DFT results

HSE06 run on missing oxygen atom in amorphous In-Ga-Zn oxide with In, Ga and Zn in the atomic ratio 10:1:1 (remark: a learned potential made the glass; not checked against measurements) finished: standard deviation over sites of the lowest single-hop vacancy migration barrier, charge +2 = 0.26 eV
HSE06-D3(BJ)//r²SCAN+rVV10 with a CCSD(T) cluster correction run on β-Si3N4(0001) (F: 6.0 nm⁻², NH: 6.0 nm⁻²), etch step (*N)2(*NH)SiF + H2O(g) → (*N)2SiF(OH)···*NH2 (H2O adding across the Si-N back bond (to *NH)), cell area 1.50 nm² (remark: r2SCAN+rVV10 missed its lab check on barriers) finished: activation energy Ea with respect to the adsorbed reactant state = 1.83 eV, ETS (relative to separated reactants) = 1.47 eV, reverse barrier = 0.77 eV